compound, space group, functional, formation energy from the elements [eV/atom], observed
KCu2VSe4, "Ama2, #40", r²SCAN, -0.82, -
Pd2CdIn, Fm-3m, r²SCAN, -0.54, -
KScV3O5, R3m, r²SCAN+U, -2.42, -
ScHfW2B6, Amm2, r²SCAN, -0.76, -
Lu3Zn2P3S2, "R3m, #160", r²SCAN+rVV10, -1.47, -
Ga2Cr3O8, "C2/m, #12", r²SCAN+U, -2.24, -
B1 titanium(II) oxide, -, r²SCAN+rVV10, -2.58, "formation enthalpy -519 kJ/mol (cubic, 298 K)"
CoGeTe, "P2_1/c, #14", GGA-PBE, -0.22, -
TmMg3TlPb3, "R-3m, #166", r²SCAN, -0.19, -
RbRuO3, "P6_3/mmc, #194", r²SCAN, -1.37, -
lutetium hydride oxide, "P4/nmm, #129", vdW-DF-cx, -2.19, -
Ti3HgH3, "Pm-3n, #223", r²SCAN, -0.41, -
NbS2Br2, "P-1, #2", r²SCAN+D4, -1.02, -
Ca2FeCrO5, "Ima2, #46", r²SCAN+U, -2.63, -
ScMnCu, "P4_122, #91", r²SCAN, -0.22, -
Li2WTcO6, R3, r²SCAN+U, -2.15, -